Calculated properties

| Crystal | Space group | System | Method | Remark | Formation energy from the elements [eV atom⁻¹] | observed |
|---|---|---|---|---|---|---|
| Ge2 Pb5 Sn3 | Imm2 | - | PET-MAD-S 1.6 (machine-learned potential) | - | 0.2 | - |
| Li2 Mg1 S4 Si1 | P1 | - | r2SCAN meta-GGA | - | -1.2 | - |
| Ni12AlSi3 | P4/mmm | - | HSE06 hybrid DFT | - | -0.4 | - |
| MgScPt4Ge2 | Amm2 | - | r2SCAN meta-GGA | - | -0.9 | - |
| As2 F12 Zn1 | P-1 | - | optB88-vdW | doubtful: it includes the strain energy of another functional's geometry | -2.2 | - |
| Ba2CoAgN2 | Pmmm | - | r2SCAN meta-GGA | - | -0.4 | - |
| Ni3 Ta1 | Pmmn | - | r2SCAN+rVV10 | - | -0.3 | - |
| As2 Hf1 Ti2 Zr1 | Cmcm | - | MACE-MPA-0 (machine-learned potential) | - | -0.9 | - |
| Ge1 Si7 Sn6 | Imm2 | - | GAM | - | 0.2 | - |
| Ag2 B2 S2 Se1 Te1 | C2 | - | DFT (PBEsol) | - | -0.1 | - |
| C2 Mn1 W1 | P63/mmc | - | DFT-LDA | - | 0.0 | - |
| Cd1 Hg1 Se4 Zn2 | I-42m | - | DFT (PBEsol) | - | -0.5 | - |
| Ag3 Pd1 Sc4 | P4/mmm | - | AM05 | doubtful: it includes the strain energy of another functional's geometry | -0.4 | - |
| Al1 Au1 | P21/m | - | DFT (PBEsol) | - | -0.4 | Al1 Au1 (phase not stated): formation enthalpy = -18.5 kcal/mol (298 K) |
| Bi1 Li1 Mn1 O1 | Pmma | - | r2SCAN meta-GGA | - | -1.2 | - |
| CoAl (cobalt aluminide) | R-3m | - | DFT-LDA | - | -0.3 | CoAl (ξ): formation enthalpy = -110 kJ/mol |
| NaC12 | - | sheet | r2SCAN meta-GGA | - | -0.1 | - |
| Pb3CdSSe3 | P4mm | - | DFT (PBEsol) | - | -0.5 | - |
| Mo4 Nb1 W2 | I4mm | - | MS-PBEl | doubtful: it includes the strain energy of another functional's geometry | 0.0 | - |
| Ge3Cl2Br4 | P-3m1 | - | r2SCAN+rVV10 | - | -0.8 | - |
| As1 Na1 Tl1 | C2/m | - | DFT (PBEsol) | - | -0.2 | - |
| AlB2-type magnesium diboride | P6/mmm | - | DFT (PBEsol) | - | -0.1 | formation enthalpy = -13.3 kcal/mol (298 K) |
| Ag2 As1 Cs4 P1 | Amm2 | - | MACE-MPA-0+D3(BJ) (machine-learned potential) | - | -0.3 | - |
| Ga3 N4 Y1 | Pmm2 | - | PET-OMat-S (machine-learned potential) | - | -0.7 | - |
| Cu1 Hf1 La3 S7 | P63 | - | HSE06 hybrid DFT | doubtful: it relaxed to a cell whose proportions differ from the given one's by over 8% | -2.0 | - |
| O4 Sb1 Ta1 | Cmc21 | - | HSE06 hybrid DFT | - | -2.3 | - |
| BaMgO2 | P4/nmm | - | r2SCAN meta-GGA | - | -2.9 | - |
| WZrS2Se2 | P3m1 | - | LAK | doubtful: it includes the strain energy of another functional's geometry | -1.0 | - |
| FePtO3 | Cmmm | - | DFT (PBEsol) | - | -0.8 | - |
| Ir1 Mn2 | Fd-3m | - | MACE-MPA-0 (machine-learned potential) | - | -0.1 | - |
| Al3 La1 O9 Y2 | Cm | - | r2SCAN meta-GGA | - | -3.4 | - |
| Fr2 H4 Ni1 | I4/mmm | - | HSE06 hybrid DFT | - | -0.2 | - |